Calculated properties

When Fm-3m Al(110) on F-43m GaP(110) is calculated with r2SCAN+rVV10 (remark: this method failed a lab check: work of separation), the separation work is 1.24 J m-2. When the bismuth selenide (0001) (R-3m)/cadmium sulfide (0001)A (P63mc) interface is calculated with r2SCAN+rVV10, the separation work is 0.371 J m-2, the shortest film–substrate distance is 3.01 Å and the interface dipole Δ is -0.461 eV. When the calcium selenide (100) (Fm-3m)/titanium nickel tin (100) (F-43m) interface is calculated with r2SCAN+rVV10, the separation work is 1.60 J m-2, the shortest film–substrate distance is 2.50 Å and the interface dipole Δ is -1.63 eV. We ran r2SCAN+rVV10 on the Ti5Te4 (110) (I4/m)/barium sulfide (100) (Fm-3m) interface (remark: this method failed a lab check: work of separation) and found that its separation work is 0.448 J m-2. When the lanthanum oxyorthosilicate (010) (P21/c)/yttrium oxyfluoride (0001) (R-3m) interface is calculated with r2SCAN+rVV10, the separation work is 0.719 J m-2, the shortest film–substrate distance is 2.22 Å and the interface dipole Δ is -0.190 eV. We ran r2SCAN+rVV10 on the dititanium oxide (0001) (P-3m1)/carbon (0001) (P63/mmc) interface, coincidence cell 2 and found that its separation work is 2.36 J m-2, its shortest film–substrate distance is 2.20 Å and its Φ(Ti2O) − Φ(C) is 0.536 eV. When P63mc AlN(10-10) on F-43m BP(100) is calculated with r2SCAN+rVV10, the separation work is 2.39 J m-2, the shortest film–substrate distance is 1.41 Å and the interface dipole Δ is -0.800 eV. We ran r2SCAN+rVV10 on the lithium chloride (100) (Fm-3m)/ScAlN2 (010) (Pmc21) [wurtzite (10-10)] interface and found that its separation work is 0.939 J m-2, its shortest film–substrate distance is 2.02 Å and its interface dipole Δ is 0.361 eV. When the indium tantalate (010) (P2/c)/ditellurium pentoxide (001) (P21) interface is calculated with r2SCAN+rVV10, the separation work is 1.16 J m-2, the shortest film–substrate distance is 2.09 Å and the interface dipole Δ is -0.378 eV. When the lanthanum oxychloride (001) (P4/nmm)/AgIn5Se8 (001) (P-42m) interface is calculated with r2SCAN+rVV10, the separation work is 0.419 J m-2, the shortest film–substrate distance is 2.85 Å and the interface dipole Δ is 0.401 eV. When Fm-3m CaS(100) on P-4m2 AlInP2(001) [zincblende (100)] is calculated with r2SCAN+rVV10, the separation work is 0.887 J m-2, the shortest film–substrate distance is 2.92 Å and the interface dipole Δ is -1.19 eV. When the magnesium iodide (0001) (P-3m1)/molybdenum disulfide (0001) (P63/mmc) interface is calculated with r2SCAN+rVV10, the separation work is 0.225 J m-2, the shortest film–substrate distance is 3.69 Å and the interface dipole Δ is -0.111 eV. We ran r2SCAN+rVV10 on ruthenium aluminide (110) deposited on WC-terminated ditungsten carbide (110) and found that its ideal work of separation (W_sep) is 4.45 J m-2, its work of adhesion W_ad (at most 2γ_metal) is 4.45 J m-2, its contact angle (CA) is 49.7 ° and its interlayer distance at the interface is 1.46 Å. When the zinc oxide (10-10) (P63mc)/bismuth vanadate (010) (Pbcn) interface is calculated with r2SCAN+rVV10, the separation work is 0.868 J m-2, the shortest film–substrate distance is 2.06 Å and the interface dipole Δ is -0.215 eV. We ran r2SCAN+rVV10 on the LaCd (110) (Pm-3m)/SrHg (110) (Pm-3m) interface and found that its separation work is 1.69 J m-2, its shortest film–substrate distance is 3.30 Å and its Φ(LaCd) − Φ(SrHg) is 0.460 eV. We ran r2SCAN+rVV10 on the scandium digermanide (010) (Cmcm)/zinc sulfide (100) (F-43m) interface (remark: this method failed a lab check: work of separation) and found that its separation work is 1.56 J m-2. When P63mc AlN(11-20) on R-3c Ga2O3(01-12) is calculated with r2SCAN+rVV10, the separation work is 3.64 J m-2, the shortest film–substrate distance is 1.81 Å and the interface dipole Δ is -0.545 eV. When the KYS2 (10-14) (R-3m)/RbErS2 (10-14) (R-3m) interface is calculated with r2SCAN+rVV10, the separation work is 1.06 J m-2, the shortest film–substrate distance is 2.75 Å and the interface dipole Δ is 0.184 eV. When P63mc GaN(10-10) on Imma SiB3(110) is calculated with r2SCAN+rVV10, the separation work is 2.60 J m-2, the shortest film–substrate distance is 1.52 Å and the interface dipole Δ is 0.354 eV. When Fm-3m KF(100) on P42/nmc HfO2(100), fit 2 is calculated with r2SCAN+rVV10, the separation work is 0.807 J m-2, the shortest film–substrate distance is 2.10 Å and the interface dipole Δ is -2.26 eV. We ran r2SCAN+rVV10 on the barium magnesium tungstate (111) (Fm-3m)/hafnium disulfide (0001) (P-3m1) interface and found that its separation work is 0.538 J m-2, its shortest film–substrate distance is 2.67 Å and its interface dipole Δ is -1.54 eV. When the tantalum nitride (100) (Fm-3m)/tungsten (100) (Pm-3n) interface is calculated with r2SCAN+rVV10, the separation work is 4.09 J m-2, the shortest film–substrate distance is 2.14 Å and the Φ(TaN) − Φ(W) is -2.29 eV. When P-6m2 WC(10-10) on Pm-3n Nb3Au(110) is calculated with r2SCAN+rVV10, the separation work is 5.57 J m-2, the shortest film–substrate distance is 2.04 Å and the Φ(WC) − Φ(Nb3Au) is 1.27 eV. We ran r2SCAN+rVV10 on the molybdenum disulfide (0001) (P63/mmc)/calcium orthostannate (010) (Pbam) interface and found that its separation work is 0.571 J m-2, its shortest film–substrate distance is 3.11 Å and its interface dipole Δ is 0.798 eV.